Simulation summary

We ran r²SCAN+rVV10 on the polar Pca2₁ phase of HfO₂ with 3.12 cat.% Ca and compensating vacancies on 1.56% of O sites (Hf₃₁CaO₆₃ SQS (one configuration), (111) film strained biaxially by +3%, collective polarization reversal with role reversal of polar and spacer layers) (remark: not checked against measurements; another path to the same state is lower) and found that its ferroelectric switching energy barrier is 50.3 meV per formula unit.
We ran RPBE ΔSCF on r²SCAN+rVV10 geometries on a C atom (bonded to 3 H and Al, and to Ti of the surface; one of 3 alike) of intact adsorbed AlMe3 on bare (001) surface of C54-TiSi₂ (coverage = 0.64/nm2) (remark: its lab check passed, but had no case like this; the thin slab distorts; the surface is metastable, as it has a lower form; a bond of the surface opens) and found that its C 1s core-level binding energy (CLBE, Fermi-level reference, aligned to one measured peak) is 284.10 eV.
When Sc on Hf's site in monoclinic HfO2 (P21/c) (charge -1, no free-carrier scattering, averaged over directions) is calculated with HSE06 (partly with r²SCAN force constants) + T-matrix and Boltzmann transport (remark: the same calculation in r2SCAN missed its lab check on dopants that give free carriers; the defect's scattering is probably a little low; the host's anharmonic force constants fit less well than usual), the n_defect for a 10% reduction in κL at 300 K is 1.7e+20 cm⁻³.
When SnO2 (P42/mnm) with P on 4.17% of the Sn sites (1.1×10²¹ cm⁻³) (periodic array of neutral dopants, at the undoped r2SCAN lattice, no spin-orbit coupling) is calculated with TASK on r²SCAN geometries (remark: the same calculation in HSE06 missed its lab check), the cc component of the optical mass tensor for undoped host bands rigidly filled to the same electron density is 0.366 m_0 and the optical effective mass normal to c of the undoped host at the same electron density in the rigid-band approximation is 0.442 m_0.
When dissociative electron attachment to gas-phase AsH₂I yielding AsH₂⁻ + I is calculated with ωB97M-V//ωB97X-D3(BJ) (remark: not checked against measurements), the thermochemical threshold at 0 K is 0.76 eV.
When W₂C in the amorphous state (spin-degenerate, interatomic distances up to the covalent bond length sum rA + rB plus 0.45 Å) is calculated with DFT (r2SCAN) (remark: a learned potential made the glass), the mean bond length between neighboring carbon and tungsten atoms is 2.19 Å and the mean W–W bond distance is 3.00 Å.
When the reaction Ir(C2H4)2(acac)(g) + 3/2 N2H4(g) → Ir(s) + 2 C2H4(g) + 3 HCN(g) + 2 CO(g) + 5 H2(g) (acac: acetylacetonate) is calculated with ωB97M-V with measured sublimation enthalpies (remark: this method missed its lab check), the heat of reaction at 298 K (ΔH) is 4.39 eV.
We ran HSE06+D3(BJ)//r²SCAN+rVV10 on a single Mo adatom on 4H-SiC(0001), with one H on each top Si atom (surface reaction allowed) (remark: the same calculation in r2SCAN+rVV10 missed its lab check; it reacts with the surface, and a lower structure may well be missing; the program warned about an electronic state) and found that its E_bind vs. free atom (> 0 if bound) is 1.51 eV.
When Al(CH₃)₂F(ads) on Rh(211) is calculated with detailed balance with unit sticking on RPBE//rev-vdW-DF2 (remark: the same calculation in rev-vdW-DF2 missed its lab check on binding energies; some starts fell apart, so it may be short-lived), the log10(k_des/s⁻¹) at 200 °C is 4.2, the log10(k_des/s⁻¹) at 300 °C is 6.4 and the log10(k_des/s⁻¹) at 400 °C is 8.0.
When surface decomposition of (CH₃)₃CNH* to (CH₃)₃CN* + H* on the Si termination of tetragonal-phase MoSi₂(112) is calculated with rev-vdW-DF2, the N-H bond length in the transition state (breaking bond) is 1.59 Å, the magnitude of the imaginary frequency at the transition state in the rigid-slab approximation is 1090 cm⁻¹, the Bader charge on the adsorbate in the transition state (net) is -1.23 e and the ZPE difference between transition state and initial state is -0.19 eV.
We ran HSE06 on r²SCAN geometries on an O atom (bonded to 2 In and 1 Ga; 3.12 Å from the defect) at interstitial H (charge -1; as a hydroxyl; nearest metals Ga at 2.5 Å, In at 2.7 Å, In at 3.0 Å, In at 3.0 Å and In at 3.3 Å) in amorphous In-Ga-Zn oxide (In:Ga:Zn = 3:1:1) (remark: such values missed their lab check; a learned potential made the glass; it may ionize in a larger cell; metals trap two of the electrons, and in HSE06 such forms are almost never as stable as charge +1; includes a lasting rearrangement of the glass) and found that its ¹⁷O quadrupolar coupling constant C_Q is 2.98 MHz.
When RhBe (Pm3̄m) (DFT-r2SCAN optimised crystal structure) is calculated with DFT (PBEsol), the resistivity–mean free path product, constant-λ approximation is 5.28 ×10⁻¹⁶ Ω m².
We ran rev-vdW-DF2 on the reaction Ta(NH)Cl5* → TaCl5* + NH* on N-terminated ε-TaN(10-11) (remark: further bonds break past the saddle) and found that its Ta-N bond length in the transition state (breaking bond) is 3.05 Å, its magnitude of the imaginary frequency at the transition state in the rigid-slab approximation is 24 cm⁻¹, its Bader charge on the adsorbate in the transition state (net) is -1.65 e and its ZPE difference between transition state and initial state is -0.07 eV.
When the reactant complex of the gas-phase ligand exchange Rh(CH2CHCHCH2)Cp + AlH3 → RhH(CH2CHCHCH2) + AlH2Cp (singlet spin state) is calculated with ωB97M-V//ωB97X-D3(BJ) (remark: not checked against measurements), the ΔH(298 K) relative to separated reactants is -95.2 kJ/mol.
When the reaction Ru(chd)(CO)3 → C9H7O3Ru* + H* (by C-H scission, on the surface's metal atoms; Ru(chd)(CO)3 = tricarbonyl(1,3-cyclohexadiene)ruthenium) at a full inhibitor layer of butanal (bound by butanal → C4H7O* + ½ H2; 5.6 per nm²), less one molecule per cell, on bare TiN(100) (1.78 nm² cell) is calculated with r²SCAN+rVV10 (remark: not checked against measurements; its electronic state is in doubt), the ETS − E(separated reactants) is 1.61 eV, the activation barrier relative to the adsorbed state is 2.24 eV and the inhibitor-induced shift in transition-state energy (inhibited minus uninhibited surface, each at its best site) is 1.96 eV.
When the etch step (*NH)2(*O)SiF + HF(g) → (*NH)2SiF2 + *OH (HF breaking the Si-O back bond; NH in place of two of the site's O neighbours) on (101) surface of α-cristobalite SiO₂ with a single-silanol density of 4.9 nm⁻² (1.63 nm² supercell) is calculated with transition-state theory on r²SCAN+rVV10 (remark: this method missed its lab check on barriers), the log10 reaction rate (s⁻¹ per free site, from gas, 1 Torr, 250 °C) is -7.4, the log10 reaction rate (s⁻¹ per free site, from gas, 1 Torr, 600 °C) is -3.5, the log₁₀ of the surface reaction rate constant k (s⁻¹) from the adsorbed state at 25 °C is -15.5, the log₁₀ of the surface reaction rate constant k (s⁻¹) from the adsorbed state at 250 °C is -3.7 and the log₁₀ of the surface reaction rate constant k (s⁻¹) from the adsorbed state at 600 °C is 2.5.
When interstitial O next to interstitial O in InGaZnO4 (P2/m) (with its cations ordered, in its lowest form at each charge) is calculated with hybrid DFT (HSE06) (remark: not checked against measurements), the lowest eigenvalue of the elastic dipole tensor in charge state -2, with the Fermi level at the VBM (positive for lattice expansion) is 11.4 eV, the P2 (principal elastic dipole components ordered P1 ≤ P2 ≤ P3, positive = expansive), q = -2, EF = E_VBM is 22.5 eV and the most positive principal value of the elastic dipole tensor for charge state -2, Fermi level pinned at the VBM (positive for an expansive defect) is 24.0 eV.
We ran HISS on a Si dangling bond backed by three Si atoms near the interface of SiO₂ on Si₀.₇₅Ge₀.₂₅(001) under strain to Si (0.8 Å into the Si0.75Ge0.25 from interface 2, total charge 0, reaction: Si-H → bare Si + H in a nearby bond) (remark: one path at one site in one model; more than one step, with one saddle converged; the same calculation in HSE06 missed its lab check) and found that its forward reaction barrier is 2.74 eV.
We ran ωB97M-V//ωB97X-D3(BJ) on gas-phase cleavage of the parent ion MoCl(CO)₂⁺ into the fragment ion Mo(CO)₂⁺ and atomic Cl (remark: not checked against measurements; a ground state's spin is unsure) and found that its energy change on dissociation at 0 K is 3.29 eV.
We ran PBEsol ΔSCF on r²SCAN+rVV10 geometries on a C atom (bonded to H and 2 O) of intact adsorbed HCOOH on bare Co(0001) (coverage 1.19 per nm²) (remark: not checked against measurements) and found that its work-function-corrected C 1s binding-energy shift (φ of the adsorbate-free surface added) relative to C coordinated by H and 2 O in the free HCOOH molecule is -3.14 eV.
When gaseous Ir(CH3O)F5 is calculated with ωB97M-V//ωB97X-D3(BJ), the ground-state spin multiplicity (2S+1) is 4.
When the reaction CH2OH* → CH2* + OH* on Al/Ni-terminated NiAl(110) is calculated with optB88-vdW//rev-vdW-DF2 (remark: the same calculation in rev-vdW-DF2 missed its lab check), the Ea from the adsorbed reactant is 0.48 eV.
We ran LC-ωPBE-D3(BJ)/SMD//B3LYP-D4 on OH⁻ attack on a Si(OH)₃-GeH₃ cluster representing SiGe with Si–Ge bond rupture in aqueous medium (associative pathway, 3 additional explicit waters, etchant concentration 1 mol/L) (remark: this method missed its lab check) and found that its Gibbs free energy of the product complex relative to the separated reactants at 25 °C is -96.0 kJ/mol.
We ran r²SCAN+rVV10 on atomic S/Cu(111), clean surface (adsorbate loading of 1.14 per nm²) and found that its net atoms-in-molecules (Bader) charge on the adsorbate is -0.63 e, its Φ(with adsorbate) − Φ(without adsorbate) is 0.20 eV and its absolute value of the Hirshfeld magnetic moment on the adsorbate is 0.00 Bohr magnetons.
When a neutral Be atom interacting with a neutral Pd atom in vacuum (lowest-energy state found, classical scattering from the repulsive branch, as a function of c.m. collision energy) is calculated with scalar-relativistic r²SCAN (remark: not checked against measurements), the diffusion cross section at 100 eV is 2.19 Å², the diffusion cross section at 300 eV is 1.22 Å², the diffusion cross section at 1000 eV is 0.544 Å² and the diffusion cross section at 3000 eV is 0.230 Å².
We ran r²SCAN+rVV10 on Zn(C2H5)2 on bare Ru(0001) (coverage 0.63 per nm², reacted: split into ZnC2H5 (on Ru) and C2H5 (on Ru), 1 Zn-C bond opened) and found that its shortest Zn-Ru bond length between adsorbate and surface is 2.64 Å, its shortest C-Ru bond length between adsorbate and surface is 2.17 Å and its shortest H-Ru bond length between adsorbate and surface is 1.94 Å.
When an isolated pair of neutral He and Pb atoms (lowest electronic state found, relative to the separate atoms) is calculated with scalar-relativistic r²SCAN (remark: not checked against measurements; lacks spin-orbit coupling, which matters here), the potential energy of interaction with the atoms 0.6 Å apart is 169.3 eV, the potential energy of interaction with the atoms 0.7 Å apart is 104.4 eV, the potential energy of interaction with the atoms 0.8 Å apart is 66.48 eV, the potential energy of interaction with the atoms 0.9 Å apart is 42.98 eV, the potential energy of interaction with the atoms 1 Å apart is 27.99 eV and the potential energy of interaction with the atoms 1.1 Å apart is 18.35 eV.
When B1 ZrN is calculated with TASK (remark: not checked against measurements), the specific Sharvin conductance, (001) plane is 1.06 ×10¹⁵ S/m², the specific Sharvin conductance, (110) plane is 1.13 ×10¹⁵ S/m², the specific Sharvin conductance, (111) plane is 1.16 ×10¹⁵ S/m² and the ballistic conductance per area, mean over all planes is 1.12 ×10¹⁵ S/m².
We ran HSE06 on r²SCAN geometries on the Ia-3 phase of In₂O₃ in which silicon substitutes for 6.25% of the indium atoms (1.9×10²¹ dopants per cm³) (charge-neutral periodic doping, site bonded to 6 oxygen atoms, cell fixed to the undoped r2SCAN lattice, dopant site symmetry -3, no spin-orbit interaction) (remark: not checked against measurements; another form is close in energy, and other methods may prefer it) and found that its doping-induced shift of the lowest sublevel of the split valence band edge is -0.292 eV, its spectral weight w of the lowest-lying state split from the VB edge is 10 %, its shift of the second-lowest VBM sublevel (doped − undoped) is -0.094 eV, its spectral weight of the second-lowest VBM-derived level is 12 %, its shift on doping of the third-lowest level into which the valence band edge splits is 0.060 eV and its spectral weight of the third-lowest level into which the valence band edge splits is 31 %.
When tetragonal (P42/nmc) HfO₂ co-doped with 12.5 at.% Al and 12.5 at.% Ta (cation basis) (zero stress, one Hf₂₄Al₄Ta₄O₆₄ special quasirandom structure (SQS)) is calculated with r²SCAN+rVV10 (remark: this method missed its lab check; the tetragonal cell is distorted, and is tetragonal only on average), the E − E_Pca2_1 is 2.3 meV per formula unit.
When rhombohedral (R3m) InGaZnO₄ in which 6.25% of the In is replaced by Sn ([Sn] = 7.7×10²⁰ cm⁻³) (ordered uncharged dopants in a crystal with separate gallium and zinc layers, r2SCAN-optimized lattice of the undoped material, spin-orbit effects ignored) is calculated with DFT (r2SCAN) (remark: not checked against measurements), the EF − E_CBM of the pure host at equal electron concentration with a homogeneous compensating background charge is 1.003 eV.
We ran ωB97M-V//r²SCAN+rVV10 on the GaCl₃/β-Si₃N₄(0001) adsorption system with site densities of 6.0 per nm² for NH₂ and 6.0 per nm² for NH (adsorbed as the whole molecule, 0.67 per square nanometre) (remark: not checked against measurements; counts from the monomer, though the vapour can be largely dimers) and found that its E_slab+ads − E_slab − E_ads,free is -2.07 eV.